First-principles data

Within r²SCAN+SOC, the (010) face of Hf₅Ga (space group Cmmm, #65) (19.6 Å thick) is found to have an electronic density of states near the Fermi level (within about 0.2 eV) of 1.244 states/eV per atom. Within r²SCAN, a film, in (100) orientation, of BaAu₃Ge (around 12 Å in thickness, indices relative to the ordered structure's axes, outermost Au exchanged for Ag) is found to have an electronic density of states near the Fermi level (within about 0.2 eV) of 0.468 states/eV per atom. Within HSE12s, the (010) surface of La6SbBi5 (space group C2/m) (13.9 Å film) is found to have an electronic density of states near the Fermi level (within about 0.2 eV) of 0.174 states/eV per atom. The (110) face of ScZrZn₂ (space group P4/mmm, #123) (9.2 Å thick) was studied in r²SCAN, where its electronic density of states near the Fermi level (within about 0.2 eV) equals 0.832 states/eV per atom. A film, in (112̄0) orientation, of Pt₂Zn₄AlSi (approximately 10 Å thick, indexed in the unit cell of the ordered structure) was studied in SOGGA (remark: doubtful), where its electronic density of states near the Fermi level (within about 0.2 eV) equals 0.270 states/eV per atom. Within r²SCAN+rVV10, the (112̄0) face of Co₄NiCu₂ (space group R3m, #160) (4.9 Å thick) is found to have an electronic density of states near the Fermi level (within about 0.2 eV) of 0.691 states/eV per atom and a maximum site-projected spin moment of 2.131 μB. Within optB88-vdW, Rh₅AgIn₄ (space group P4/mmm, #123) is found to have an electronic density of states near the Fermi level (within about 0.2 eV) of 0.372 states/eV per atom. Within GGA-PBEsol, SrNiGe₃ (space group I4mm, #107) is found to have an electronic density of states near the Fermi level (within about 0.2 eV) of 0.330 states/eV per atom, a GH of 45.29 GPa, a VRH-averaged elastic modulus E of 115.4 GPa, an elastic constant C11 of 134.1 GPa, an elastic constant C12 of 60.03 GPa and an elastic constant C13 of 59.01 GPa.